DFT-HSE06 run on Rb2Sb2SSe3 (P1), Cs substituting for Rb (next to 1 S and 5 Se), 1 in 8 finished: theoretical largest energy gap near the Fermi level = 2.245 eV, theoretical highest occupied to lowest unoccupied eigenvalue gap = 2.245 eV
HISS run on Ba3 Ga2 (P4/mbm), neutral krypton at an interstitial site, simulation box of 30 atoms finished: DOS near E_F (about ±0.4 eV) = 0.819 states/eV per atom
PET-OMAD-S+D3(BJ) (machine-learned potential) run on Cd1 Se2 Te1 Zn2 (P3m1) finished: elastic stiffness c44 = 16.80 GPa, Poisson's ratio ν_H in the Hill approximation = 0.345, polycrystalline longitudinal sound velocity = 3.822 km/s, shear sound speed (polycrystalline) = 1.860 km/s, Debye characteristic temperature from elastic data = 212.2 K
DFT-r2SCAN run on Ga2 Te5 (I4/m), nickel incorporated on the gallium sublattice, substitution level 1/8 finished: unit-cell parameter a = 8.138 angstrom, c = 6.879 angstrom, doped-site bond distance d_avg, averaged over the 4 nearest neighbours = 2.548 angstrom, volume change per atom = -0.890 %
DFT-PBEsol run on NbPt3, (100) film, about 9 Å thick finished: WF = 5.12 eV
r2SCAN+SOC run on Ga4 Pt1 Y1(110) (Cmcm), 8.1 Å thick film (remark: doubtful: it includes the strain energy of another functional's geometry) finished: specific surface energy = 1.24 J/m2
optB88-vdW run on TiIrGe (P-6m2) finished: DOS near E_F (about ±0.2 eV) = 0.675 states/eV per atom, average electron speed at the Fermi level = 4.184 10⁵ m/s
r2SCAN+SOC run on Sr2Ag3InGa4 (P-4m2) finished: DOS near E_F (about ±0.4 eV) = 0.440 states/eV per atom
MS0 run on Ir5 Ta1(100) (Cmmm), 7.7 Å thick film finished: DOS near E_F (about ±0.2 eV) = 1.101 states/eV per atom
AM05 run on Mo5 Nb4 (P-3m1) finished: DOS near E_F (about ±0.4 eV) = 0.575 states/eV per atom
mBEEF run on O6 Os1 Ru1 Sr1(11-20) (P312), 5.3 Å thick film finished: EA = 4.01 eV
DFT-PBEsol run on Ca1 Y1 Zn4(100) (Immm), 6.6 Å thick film finished: WF = 3.41 eV